Calculated properties

Calculations on hafnium silicate in I41md with WC (remark: doubtful: it includes the strain energy of another functional's geometry) yield an energy of mixing from HfO2 and SiO2 in the P42/mnm structure of 161.1 meV/atom.